First-principles data

r2SCAN+rVV10 run on tetragonal InPt2Mg (P4/mmm, No. 123) finished: density of states within about 0.4 eV of the Fermi energy = 0.272 states/eV per atom
HISS run on Sn3Si5C3Ge5 (Pm), neutral Si vacancy (site 2 of 5), 32-atom cell finished: density of states within about 0.4 eV of the Fermi energy = 0.115 states/eV per atom
r2SCAN meta-GGA run on monoclinic Mo5Ti5Ge3Si3 (Cm, No. 8), Ti_{Mo}[0] (4-fold site), 32-atom cell finished: density of states within about 0.4 eV of the Fermi energy = 0.478 states/eV per atom
r2SCAN meta-GGA run on cubic InZnAgPd (F-43m, No. 216), Al_{Zn}, 1 in 8 finished: density of states within about 0.4 eV of the Fermi energy = 0.282 states/eV per atom